* Ru_i in amorphous La₂Si₂O₇, charge +3, Fermi level at mid-gap, mean over cells' lowest sites: r2SCAN+rVV10 on r2SCAN geometries (remark: not checked against measurements; a learned potential made the glass; the glass settled further in some cells) E_sol vs. bulk Ru 3.39 eV, solution energy relative to a free Ru atom -3.28 eV